Computed values

According to a photodiode's simulation (drift-diffusion, with HSE06's gap and carriers and r2SCAN's spectrum), Tl2CeCu2Se4 (space group C2/m) (remark: for evenly absorbed light, since the calculation absorbs none) has a saturation current density of 0.6 A/cm².